Computed values

* methylated a-SiO2 representing SiOCH, with surface densities of 2.8 nm⁻² for Si-CH3 and 1.4 nm⁻² for OH, reaction O-H* + Ru(dmbd)(CO)3 → O-Ru(CO)3(dmbd·H)* (Ru(dmbd)(CO)3 = tricarbonyl(2,3-dimethylbutadiene)ruthenium), 10 Pa gas pressure, 1.45 nm² cell: transition-state theory on r²SCAN+rVV10 (remark: this method missed its lab check on sticking probabilities; a lower path may exist; one patch of a glass that a learned potential made; the product can fall back, so it assumes a further step that takes 1 s; the slab may have a lower form) log10 of the net rate per site in s⁻¹, ignoring competing reactions (150 °C) -9.1, log10 of the net rate per site in s⁻¹, ignoring competing reactions (250 °C) -9.5, log10 of the net rate per site in s⁻¹, ignoring competing reactions (350 °C) -10.4, log10 of the net rate per site in s⁻¹, ignoring competing reactions (450 °C) -11.0
* Ti-doped polar orthorhombic HfO2 (Pca2₁) with Ti on 6.25% of cation sites, epitaxially strained to the (001) plane of the polar phase at -3% biaxial strain, in its own lowest-energy orientation, single Hf30Ti2O64 SQS: r2SCAN (remark: not checked against measurements) energy relative to the polar Pca21 film -60.0 meV per formula unit
* the reaction SiF2I* → SiFI* + F* on Si-terminated CoSi2(111): rev-vdW-DF2 F-Si distance in the transition state (breaking bond) 2.32 Å, magnitude of the transition state's imaginary frequency (rigid slab) 123 cm-1, net Bader charge on the adsorbate in the transition state -0.57 e, zero-point correction to the forward barrier -0.03 eV
* amorphous In-Ga-Zn oxide (In:Ga:Zn = 1:4:1), O vacancy holding one H (charge 0; as H on metal; the missing O was bonded to 1 In and 3 Ga; nearest metals Ga at 1.8 Å, Ga at 2.0 Å, Ga at 2.4 Å, In at 2.5 Å and Ga at 3.3 Å): HSE06 on r²SCAN geometries (remark: not checked against measurements; a learned potential made the glass; this form is never the stable one in HSE06) standard deviation of the whole ESR pattern from In, Ga and H hyperfine splittings 99.1 mT, standard deviation of the whole ESR pattern from In, Ga and H hyperfine splittings (without the nucleus that adds most) 19.0 mT, participation ratio of the spin (as a share of a cell of about 170 atoms) 0.030
* amorphous In-Ga-Zn-O (In:Ga:Zn = 1:3:2), O atom (neighbours Ga at 1.82 Å (which has 4 O), Zn at 1.94 Å (4 O), Ga at 1.97 Å (4 O); 2.6 Å from the defect) at interstitial H (charge -1; as H on metal; nearest metals Ga at 1.6 Å, Zn at 1.8 Å, Ga at 3.0 Å, Ga at 3.3 Å and Zn at 3.4 Å): r2SCAN (remark: not checked against measurements; a learned potential made the glass; usually not the lowest form at this charge; without the cell's charged background, about 0.2 eV higher per unit of positive charge; with the core hole its sign may differ) initial-state O 1s binding-energy shift (relative to its element's mean in the defect-free film) -0.29 eV, initial-state O 1s binding-energy shift (relative to the same atom without the defect) -0.55 eV
* α-AlF3, Cl replacing F: r²SCAN with HSE06 band edges (remark: such peaks were too low in GaN) emission peak if radiative (electron capture at charge +1) 6.31 eV
* B-substituted GaN in the rocksalt structure (B cation-site fraction 2.08%), fully relaxed, single Ga47BN48 SQS: r²SCAN+rVV10 mean Bader charge of Ga 1.76 e, mean Bader charge of B 2.26 e, mean Bader charge of N -1.77 e
* free pair of neutral iron and lead atoms, lowest electronic state found, unrestricted calculation: scalar-relativistic LDA (remark: unlike r2SCAN's) net number of unpaired spins (0.4 Å apart) 0.00, net number of unpaired spins (1.2 Å apart) 0.00, net number of unpaired spins (1.4 Å apart) 0.00
* bare NiSi(010), in the setting Pnma, whose b is the shortest axis, N atom (bonded to H and 2 C, and to Si of the surface) of intact adsorbed HNEt2, coverage 0.89 per nm²: PBEsol ΔSCF on r²SCAN+rVV10 geometries (remark: not checked against measurements; the thin slab distorts; the surface is metastable, as it has a lower form) core-level N 1s binding-energy shift (relative to N bonded to H and 2 C in gaseous HNEt2, after adding the adsorbate-free surface's work function) 0.91 eV
* free pair of neutral palladium and platinum atoms, state: lowest found, energy reference: free atoms: scalar-relativistic Hartree-Fock (remark: not checked against measurements) interaction energy (0.9 Å apart) 433.4 eV, interaction energy (1 Å apart) 265.5 eV
* gaseous C6H6: PBE0-D3(BJ) dipole moment 0.00 D, HOMO energy -7.32 eV, theoretical HOMO-LUMO gap 7.07 eV, zero-point energy 265.1 kJ/mol, standard entropy at 298 K 268 J/(mol K)
* Cl* on Si-terminated tetragonal WSi2(112): detailed balance with unit sticking on optB88-vdW//rev-vdW-DF2 (remark: the same calculation in rev-vdW-DF2 missed its lab check on binding energies) log10 of the desorption rate constant in s⁻¹ (200 °C) -25.9, log10 of the desorption rate constant in s⁻¹ (300 °C) -18.9, log10 of the desorption rate constant in s⁻¹ (400 °C) -14.0